First-principles data

With r2SCAN on r2SCAN+rVV10 geometries, we obtain for a surface Co atom (bonded to H and 7 Si; 0.6 Å below the adsorbate-free surface's top heavy atom) beside reacted H2Se (split into HSe (on Co and Si) and H (on Co)) on Si-terminated bare CoSi2(111) surface (outermost trilayer Si-Co-Si) (coverage 0.91 per nm²) (remark: other products may be lower) a Bader charge of Co (ground state) of -0.95 e and a Bader charge of Co (with the core hole, counting its charge) of -0.70 e.
With optB88-vdW//r2SCAN+rVV10, we obtain for the reaction HexSH → SH* + C6H13* (HexSH = hexanethiol) on bare Cu(111) slab (0.88 nm² cell) (remark: not checked against measurements) a reaction energy (from the separated reactants to the adsorbed products) of -1.03 eV.
With ωB97M-V//ωB97X-D3(BJ), we obtain for the gas-phase dissociation InMe(NH2)2⁻ → InMe(NH2)⁻ + NH2 (remark: not checked against measurements; a structure keeps a stray imaginary mode) a dissociation energy at 0 K of 1.96 eV.
Calculations on an O atom (bonded to 2 Si at 1.62 to 1.64 Å with an angle of 135°; 5.5 Å from the defect's centre; 3.7 Å into the amorphous SiO2 from the interface) at an O vacancy (charge -1; spin moment 1 μB; 0.5 Å into the monoclinic HfO2 from the interface) in a stack of layer of (001)-oriented m-HfO2 with an amorphous SiO2 underlayer with PBEsol ΔSCF on HSE06 geometries (remark: atoms' shifts narrowly missed their lab check; one small model of the interface) yield an initial-state part of the O 1s shift (relative to the same atom without the defect) of -0.54 eV and a final-state (screening) part of the O 1s shift (relative to the same atom without the defect) of 0.02 eV.
Calculations on OH⁺ formation from gaseous HOBr⁺ by neutral loss of Br with ωB97M-V//ωB97X-D3(BJ) (remark: not checked against measurements) yield a dissociation energy at 0 K of 4.53 eV.
Calculations on an In atom (neighbours O at 2.15, 2.16, 2.16, 2.28 and 2.35 Å; H at 1.93 Å; nearest metal Ga at 3.14 Å; 1.93 Å from the defect) at an O vacancy holding two H (charge +2; as one H on metal and a hydroxyl; the missing O was bonded to 4 In; nearest metals In at 2.1 Å, In at 2.3 Å, In at 2.6 Å, In at 2.6 Å and In at 3.3 Å) in amorphous mixed oxide of indium, gallium and zinc in the atomic proportions 4:2:3 with HSE06 on r2SCAN geometries (remark: such values missed their lab check, which had only other elements; a learned potential made the glass) yield a quadrupole coupling C_Q of ¹¹⁵In of 204 MHz and a field-gradient asymmetry η of 0.85.
With PBEsol on HSE06 geometries, we obtain for a nickel-for-silicon substitution (Ni_Si) in 4H-SiC (4H polytype, charge +1, spin 1/2, on the hexagonal site of Si, about Cs symmetry, nucleus: Si with 4 C at 1.87 to 1.90 Å, 3.13 Å from the atom with the most spin) (remark: the isotropic part lacks core polarization) an isotropic ²⁹Si hyperfine coupling a of -14.2 MHz and an axial ²⁹Si hyperfine coupling b (A∥ = a + 2b) of -1.98 MHz.
Calculations on the reaction N-H* + WCl5 → N-WCl4* + HCl at a full inhibitor layer of acetylacetone (enol) (bound by Hacac + NH2* → C5H7O2* + NH3; 3.4 per nm²), less one molecule per cell, on a-Si3N4 surface bearing 4.3 NH2 groups and 4.3 NH groups per nm² (1.16 nm² cell, gas at 10 Pa) with transition-state theory on HSE06-D3(BJ)//r2SCAN+rVV10 (remark: not checked against measurements; from a constrained structure, not a true saddle; its edge-sharing tetrahedra may be unusually reactive; one patch of a glass that a learned potential made; the slab has a lower form; the true top may be higher; with estimated vibrations) yield a log10 of the net rate per site in s⁻¹, ignoring competing reactions (250 °C) of -5.3, a log10 of the net rate per site in s⁻¹, ignoring competing reactions (400 °C) of -3.7 and a log10 of the net rate per site in s⁻¹, ignoring competing reactions (550 °C) of -3.4.
Calculations on a Ga atom (bonded to 4 O; 3.78 Å from the defect) at an O vacancy holding one H (charge +1; as H on metal; the missing O was bonded to 3 In and 1 Zn; nearest metals Zn at 1.8 Å, In at 2.2 Å, In at 2.3 Å, In at 2.5 Å and In at 3.6 Å) in amorphous mixed oxide of indium, gallium and zinc in the atomic proportions 5:1:3 with HSE06 on r2SCAN geometries (remark: such values missed their lab check; a learned potential made the glass) yield a quadrupole coupling C_Q of ⁷¹Ga of 15.6 MHz.
With HSE06, we obtain for near-interface oxygen vacancy in a-HfO2/a-InGaZnO4 (0.7 Å into the amorphous InGaZnO4 from interface 1, at a site bonded to 1 Hf + 1 In + 1 Zn) (remark: one site in one model; shallow levels aren't counted; a nearby site is lower; a lower state of another sort isn't counted; a lower structure may be missing) a stable charge with the Fermi level at the VBM of amorphous InGaZnO4 of 2 e and a stable charge with the Fermi level at the CBM of amorphous InGaZnO4 of 0.00 e.
With r2SCAN, we obtain for a Ga atom (neighbours O at 1.83, 1.84 and 1.85 Å; H at 1.63 Å; nearest metal Ga at 2.75 Å; 1.63 Å from the defect) at an O vacancy holding one H (charge +1; as H on metal; the missing O was bonded to 3 Ga; nearest metals Ga at 1.8 Å, Ga at 1.8 Å, Ga at 2.2 Å, Ga at 3.5 Å and Ga at 3.9 Å) in indium gallium oxide (amorphous, 1 In per 5 Ga) (remark: such values missed their lab check; a learned potential made the glass; the sign means little, as η is near 1) a quadrupole coupling C_Q of ⁷¹Ga of -18.2 MHz and a field-gradient asymmetry η of 0.99.
With PBE0-D3(BJ)/SMD//B3LYP-D4, we obtain for the H3PO4-promoted aqueous-phase hydrolysis of the Si-O linkage in the Si(OSiH3)2(OCH3)-OSiH3 cluster representing SiO2 (3 further explicit waters, etchant at 1 mol/L, associative path) (remark: this method missed its lab check) a Gibbs energy of the reactant complex relative to the separated reactants (25 °C) of 15.1 kJ/mol, a Gibbs energy of the first transition state relative to the separated reactants (Si-O forms, 25 °C) of 75.6 kJ/mol, a Gibbs energy of the first intermediate relative to the separated reactants (adduct, 25 °C) of 71.6 kJ/mol, a Gibbs energy of the second transition state relative to the separated reactants (H transfer, 25 °C) of 87.2 kJ/mol, a Gibbs energy of the second intermediate relative to the separated reactants (adduct, 25 °C) of 87.9 kJ/mol and a Gibbs energy of the third transition state relative to the separated reactants (H transfer, 25 °C) of 89.1 kJ/mol.
Calculations on the Σ5 (110)/(7-10)[001] asymmetric tilt grain boundary in diamond-cubic Si with r2SCAN yield a radius of the largest interstitial hole, to the nearest nucleus of 2.55 Å.
With r2SCAN-D4/SMD//B3LYP-D4 with 12 explicit outer waters, we obtain for the aqueous equilibrium [Al(H2O)6]³⁺ + C4H2O4²⁻ ⇌ [Al(C4H2O4)(H2O)4]⁺ + 2 H2O (ligand, in any protonation state: maleate) (remark: the same calculation in ωB97M-V/SMD missed its lab check; the method's mean absolute error on like measurements is 1.9 log units) a log10 of the binding constant at 25 °C of 6.6.
Calculations on t-Hf0.5Zr0.5O2:Y (P42/nmc) with 6.25% Y on the cation sublattice and 1.56% charge-compensating V_O on the O sublattice (clamped to the polar phase's (001) plane at +2% biaxial strain, in its own lowest orientation, one quasi-random Hf15Zr15Y2O63 cell) with HSE06 on r2SCAN+rVV10 geometries (remark: not checked against measurements; the tetragonal cell is distorted, and is tetragonal only on average) yield a calculated band gap (counting any defect levels) of 5.65 eV.
With HSE06, we obtain for a platinum-for-silicon substitution (Pt_Si) in zinc-blende SiGe (F-43m, #216) (an ordered alloy, net spin 1 μB at charge +1 and 2 μB at charge 0) (remark: the same atoms are lower as another defect; the spin is unsure) a transition level above valence band (+1/0) of 0.34 eV and a transition level below conduction band (+1/0) of 0.76 eV.